Computed values

Q: What does HISS give for Cl-decorated O vacancy near the interface of amorphous Al2O3 on amorphous InGaZnO4 (0.7 Å into the a-InGaZnO4 from interface 2) (remark: one site in one model; shallow levels aren't counted)?
A: The only stable charge state within the gap of amorphous InGaZnO4 is 1 e.

Task: estimate the TASK result for the NH-decorated oxygen vacancy close to the a-SiO2/a-InGaZnO4 interface in model 2 (1.2 Å into the a-InGaZnO4 from interface 1) (remark: one site in one model; shallow levels aren't counted).
Answer: only stable charge state within the gap of amorphous InGaZnO4 0.00 e